Calculated properties

HSE06 on r2SCAN geometries predicts that a Zn atom (bonded to 4 O; 2.49 Å from the defect) at interstitial H (charge -1; as H on metal; nearest metals Zn at 1.8 Å, In at 1.9 Å, Zn at 2.5 Å, Ga at 2.8 Å and In at 3.1 Å) in amorphous InGaZnO4 of low density (5.53 g/cm³) (remark: such values missed their lab check; a learned potential made the glass; usually not the lowest form at this charge) has a ⁶⁷Zn NMR quadrupolar coupling parameter C_Q of 22.7 MHz.